Crystal  Symmetry  Theory  Lowest direct bandgap of the r²SCAN bands used as model input [eV]
Mg₂CdAs₂  I4̄2d  DFT-r2SCAN  1.19